Calculations on an O dangling bond (backed by one Si) with added H near the interface of SiO2 on Si0.75Ge0.25(110) strained to Si (5.8 Å into the a-SiO₂ from interface 1) with HSE (remark: one site in one model; shallow levels aren't counted; a lower structure may be missing) yield a stable charge across the gap of Si0.75Ge0.25 of 0.00 e.
Calculations on an interstitial H defect in the near-interface region of a HfO₂/SiO₂/Si₀.₇₅Ge₀.₂₅(001) stack with the Si₀.₇₅Ge₀.₂₅ strained to match Si (0.4 Å into Si₀.₇₅Ge₀.₂₅ from its (001) underside (interface 4, with SiO₂), Si coordination 2 at defect charge +1 and 1 at defect charge -1) with TASK (remark: one site in one model; shallow levels aren't counted; its depth differs with its charge) yield a stable charge across the gap of Si0.75Ge0.25 of -1 e.